First-principles data

TASK run on S vacancy near the interface of an amorphous HfO2 layer on a MoS2 monolayer, 1.5 Å deep in single-layer MoS2 (interface 1), Mo-coordinated site, CN = 3 (remark: one site in one model; a nearby site is lower; a lower state of another sort isn't counted; a broken-symmetry spin state; the same calculation in HSE06 missed its lab check) finished: thermodynamic charge transition level ε(0/-1) relative to the valence band maximum of monolayer MoS2 = 1.46 eV
HSE06+D3(BJ) run on O vacancy near the interface of an amorphous SiO2 layer on a MoS2 monolayer, layer: amorphous SiO2, distance from interface 2: 7.3 Å, bonded atoms: 2 Si (remark: one site in one model; a metastable level; not converged with the cell's size; this method missed its lab check) finished: thermodynamic charge transition level ε(+2/+1) relative to the valence band maximum of monolayer MoS2 = 1.30 eV, E_CBM(monolayer MoS2) − ε(+2/+1) = 0.82 eV, (+2/+1) charge transition level above the a-SiO2 VBM = 4.03 eV, Ec − E(+2/+1), amorphous SiO2 = 3.44 eV
HSE06+D3(BJ) run on an O vacancy near the interface of amorphous Al2O3 on monolayer MoS2, 4.8 Å into the amorphous Al2O3 from interface 2, at a site bonded to 3 Al (remark: one site in one model; one charge is only metastable; this method missed its lab check) finished: thermodynamic charge transition level ε(+1/0) relative to the valence band maximum of monolayer MoS2 = 3.11 eV, E_CBM(monolayer MoS2) − ε(+1/0) = -0.99 eV, (+1/0) charge transition level above the a-Al2O3 VBM = 4.02 eV, Ec − E(+1/0), amorphous Al2O3 = 1.42 eV